Computed values

Within r2SCAN meta-GGA, SiGe in R3m is found to have a total-energy difference E − E(ordered P4322) of 1.087 meV atom⁻¹.